Calculated properties

DFT-HSE06 gives a regular Si–Si bond with a single additional H atom, near the SiO2/unstrained Si0.5Ge0.5(001) interface (0.7 Å into the Si0.5Ge0.5 from interface 2) (remark: one site in one model; not checked against measurements) a binding energy (positive if bound) relative to a free H atom (charge 0 before and after) of 1.15 eV, a binding energy (positive if bound) relative to a free H atom (Fermi level at the VBM of Si0.5Ge0.5) of 1.70 eV and a binding energy (positive if bound) relative to a free H atom (Fermi level at mid-gap of Si0.5Ge0.5) of 1.24 eV.
HISS gives P on Si's site with added H near the interface of HfO2 on Si(001) (0.4 Å into the Si from interface 1, the upper (001) face of Si against HfO2) (remark: one site in one model; includes a wider rearrangement of the stack; not checked against measurements) a binding energy (positive if bound) relative to a free H atom (Fermi level at mid-gap of Si) of 1.66 eV and a binding energy (positive if bound) relative to a free H atom (Fermi level at the CBM of Si) of 2.99 eV.
DFT-r2SCAN predicts that a V_O–H pair near the monoclinic HfO2(001)/amorphous SiO2 heterointerface (0.7 Å into the monoclinic HfO2 from interface 1) (remark: one site in one model; the defect moves or rebonds away from this site; its rebonding leaves an atom further out short of a bond; includes a wider rearrangement of the stack; not checked against measurements) has a binding energy (positive if bound) relative to a free H atom (charge 0 before and after) of 3.31 eV, a binding energy (positive if bound) relative to a free H atom (charge -1 before and after) of 3.65 eV and a binding energy (positive if bound) relative to a free H atom (Fermi level at the CBM of monoclinic HfO2) of 3.54 eV.
DFT-HSE06 gives N_Si–H complex near the SiO2/Si(001) interface (model 3) (3.9 Å into the Si from interface 1) (remark: one site in one model; not checked against measurements) a binding energy (positive if bound) relative to a free H atom (charge 0 before and after) of 3.26 eV, a binding energy (positive if bound) relative to a free H atom (Fermi level at the VBM of Si) of 3.26 eV, a binding energy (positive if bound) relative to a free H atom (Fermi level at mid-gap of Si) of 3.26 eV and a binding energy (positive if bound) relative to a free H atom (Fermi level at the CBM of Si) of 2.81 eV.